Simulation summary

Formula; Symmetry; System; Functional; Remark; Result
I adsorbed on clean Al(110), coverage 6.7 nm⁻²; -; removal of one surface atom as AlI(g), surface unit cell of 0.90 nm²; r2SCAN+rVV10; "not checked against measurements; an upper bound"; energy of removal at the most favourable site found, using surface ligands where any are needed 2.57 eV
Al2O3 on GaAs(001) with Ga termination; -; "As atom (bonded to 4 Ga at 2.46 to 2.54 Å; 1.7 Å into the GaAs from the interface) in a stack"; HSE06 ΔSCF; "atoms' shifts narrowly missed their lab check; one small model of the interface"; As 3d chemical shift from the average binding energy in the bulk-like region of the GaAs 0.07 eV
F on O's site in amorphous In-Ga-Zn oxide (In:Ga:Zn = 5:1:3); -; at an O site originally bonded to Zn at 1.99 Å, In at 2.05 Å, In at 2.09 Å; HSE06 (relaxed in HSE06); "a learned potential made the glass; not checked against measurements; one site in one model"; "energy change on filling the oxygen vacancy from ½F2 (charge 0 before and +1 after, Fermi level at the conduction band edge, negative if favourable) -4.37 eV; energy change on filling the oxygen vacancy from ½F2 (charge +2 before and +1 after, Fermi level at the conduction band edge, negative if favourable) -4.45 eV"
bare amorphous InGaZnO4; -; "C atom (bonded to 3 H and C; C-C 1.53 Å; 0.6 Å above the adsorbate-free surface's top heavy atom) of intact adsorbed GaEt3, coverage 0.86 per nm²"; PBEsol ΔSCF on r2SCAN+rVV10 geometries; "its lab check passed, but had no case like this; one small patch, and a learned potential made the glass; partly dissociated, with a bond stretched by over 18%; at best metastable, as a reacted form is lower"; C 1s BE (vs. E_vac of the adsorbate-free surface, one-point calibration to experiment) 289.92 eV
2H-WS2; No. 194; rhodium replacing tungsten; HSE06; "less sure for a partly filled d or f shell; a charge may not be stable"; "trap level Et − Ev (+/0) 0.02 eV; trap depth Ec − Et (+/0) 1.57 eV"
a-Ta2O5 with an OH site density of 4.7 sites/nm²; -; "reaction C5H7O2* + H* → Hacac at a full inhibitor layer of acetylacetone (enol) (bound by Hacac + OH* → C5H7O2* + H2O; 3.1 per nm²), 1.27 nm² surface unit cell"; optB88-vdW//r2SCAN+rVV10; "r2SCAN+rVV10 missed its lab check on layers' densities and losses; one patch of a glass that a learned potential made; other bonds change too; the gaseous product is hardly bound there; the slab has a lower form"; ΔE_rxn to the adsorbed products 1.16 eV
GaAs; F-43m; twin lamella three spacings thick on (111), both faces together; HSE06 on r2SCAN geometries; -; electron potential-energy step across the fault, towards the cation face 0.003 eV
the Σ5 (310)[001] symmetric tilt grain boundary in fcc Ag; -; pulled along its normal at 0 K with the lateral lattice held, 40-site bicrystal 4.1 Å across at its narrowest with boundaries 13 Å apart, 450 eV cutoff, strain counted from the clean bicrystal's length, tension positive; RPBE; not fully relaxed; "stress along the loading direction at 13.5% strain 4.1 GPa; stress along the loading direction at 15% strain 4.1 GPa"
am-SiO2 with a surface concentration of 4.1 Si-CH3 moieties per nm²; -; "O atom (in O2; bonded to O, and to Si of the surface) of reacted O3 (split into CH3O (with CH3 from the slab, with no bond to the surface) and O2 (on C and Si)), surface coverage 0.69 nm⁻²"; PBEsol ΔSCF on r2SCAN+rVV10 geometries; "its lab check passed, but had no case like this; one small patch, and a learned potential made the glass; other products may be lower"; "O 1s BE (vs. E_vac of the adsorbate-free surface, one-point calibration to experiment) 538.09 eV; O 1s core-level shift with respect to the substrate line 0.79 eV"
Pt(111) (clean surface); -; "reaction Hf(NMe2)4 → C8H23HfN4* + H* (by C-H scission; Hf(NMe2)4 = tetrakis(dimethylamido)hafnium) at a full inhibitor layer of bis(dimethylamino)dimethylsilane (bound by SiMe2(NMe2)2 → SiC6H17N2* + ½ H2; 1.2 per nm²), 10 Pa gas pressure, 1.67 nm² cell"; transition-state theory on rev-vdW-DF2//r2SCAN+rVV10; "not checked against measurements; an unconfirmed saddle; assumes that the H is carried off; other bonds change too; with estimated vibrations"; "log10(r_net / s⁻¹) per site at 150 °C, competing reactions neglected -1.1; log10(r_net / s⁻¹) per site at 250 °C, competing reactions neglected -2.1; log10(r_net / s⁻¹) per site at 350 °C, competing reactions neglected -2.7"
O vacancy with added 2 F near the interface of Si4O5N2 on Si(001); -; 0.3 Å into the a-Si4O5N2 from interface 1; HSE06; one site in one model; total spin moment in charge state 0 0.00 Bohr magnetons
gas-phase dissociation ZnMe(OAc) → Zn(OAc) + CH3; -; -; B2GP-PLYP-D3(BJ)//ωB97X-D3(BJ); not checked against measurements; D_0 3.07 eV